{"formula": "trigonal Mo2B", "sg": "P-31m, #162", "xc": "LAK", "density of states within about 0.2 eV of the Fermi level [states/eV per atom]": 0.488}